First-principles data

AM05 gives the Rh2Pt(100) surface [Pnma] (10.8 Å film) a work function of 4.5 eV. vdW-DF-cx gives a thin (001)-oriented layer of Ni4Al (about 7 Å thick) (remark: doubtful: a missing or small moment may come from starting with too little spin, or none) a work function of 4.6 eV. BEEF-vdW gives the Ni3In(100) surface [I4/mmm] (7.5 Å film) a work function of 4.8 eV. HSE06 gives the HfV2Ga4(101) surface [I4/mmm] (4.0 Å film) a work function of 4.6 eV. r²SCAN gives the TaTi2SiC4(11-20) surface [P3m1] (8.2 Å film) a work function of 3.5 eV. LDA gives the Ti3V2N4(001) surface [C2/m] (12.4 Å film) a work function of 3.6 eV. HSE06 predicts that the Co7Ge3(110) surface [C2/m] (14.3 Å film) (remark: doubtful) has a work function of 4.3 eV. r²SCAN gives the CaPd3Au2(0001) surface [R-3m] (7.0 Å film) a work function of 3.7 eV. r2SCAN+SOC gives the (100) surface of YCu4Zn2 [I4/mmm] (15.9 Å film) a work function of 4.2 eV. r²SCAN predicts that the FeRh4(001) surface [I4/mmm] (9.2 Å film) (remark: not the ground state; doubtful) has a work function of 5.2 eV. LDA predicts that the ScZr2Fe(110) surface [Pnma] (7.7 Å film) has a work function of 3.3 eV. HISS predicts that the CaPdAuAg(100) surface [I-4m2] (4.2 Å film) has a work function of 3.5 eV. r2SCAN+rVV10 gives the Co2ZnGe(110) surface [P4/mmm] (4.0 Å film) a work function of 4.6 eV. r2SCAN+SOC gives the BaZrIr(100) surface [P4/nmm] (14.0 Å film) a work function of 2.7 eV. r2SCAN+rVV10 predicts that the (100) surface of ZrTa2C [Cmmm] (4.8 Å film) has a work function of 4.4 eV. HSE06 gives the ZrGe3(001) surface [Cmcm] (5.7 Å film) a work function of 4.4 eV. PBEsol gives a (100) film of Au8Ag3 (about 13 Å thick ({510} on the underlying cubic axes), with Pt for the outermost Au) a work function of 5.1 eV. HSEsol gives the MnPt2Cu6(001) surface [C2/m] (11.1 Å film) (remark: not the ground state) a work function of 4.9 eV. r²SCAN gives the V4AlSe8(001) surface [F-43m] (5.0 Å film) (remark: doubtful: the cell's symmetry or starting geometry may have kept it from a lower structure) a work function of 5.5 eV. PBEsol gives a (110) film of LaYRuCu (about 7 Å thick, with Ni for the outermost Cu) a work function of 3.3 eV. vdW-DF-cx predicts that the (010) surface of AgCu6 [Immm] (8.7 Å film) has a work function of 4.3 eV. r²SCAN gives a thin (110)-oriented layer of Zr2FeIn (about 9 Å thick (on the ordered crystal's own axes)) (remark: doubtful) a work function of 4.0 eV. PBEsol predicts that the YCo2AlC(100) surface [Cmcm] (7.6 Å film) has a work function of 4.2 eV. r2SCAN+D3(BJ)-ATM gives the (110) surface of TiTa4Mo5 [P4/mmm] (4.5 Å film) a work function of 4.6 eV. r²SCAN predicts that the HgAsP(11-20) surface [R3m] (3.5 Å film) has a work function of 4.4 eV. LDA gives the (001) surface of La2Pd2Au3 [C2/m] (13.4 Å film) a work function of 4.7 eV. optB88-vdW predicts that the LaYNiCu(110) surface [F-43m] (7.3 Å film) has a work function of 2.5 eV. AM05 predicts that the (010) surface of SrAu2AgGe [Imm2] (9.0 Å film) has a work function of 3.4 eV. PBEsol gives the Zr2CoGe(100) surface [P21/m] (10.1 Å film) a work function of 3.4 eV. LDA gives the BaMg3(10-11) surface [P63/mmc] (8.2 Å film) a work function of 3.1 eV. HISS gives the (001) surface of CoGe [Pnma] (12.1 Å film) a work function of 4.6 eV. r²SCAN predicts that the (11-20) surface of BaSrPdGa [R3m] (8.9 Å film) has a work function of 2.8 eV.